Computed values

I-42m Ag2ZnSnS4(110) on I4/mcm SrS2(100) by r2SCAN+rVV10 with HSE06 band edges => valence offset (film less substrate) -0.938 eV, conduction offset (film less substrate) -1.99 eV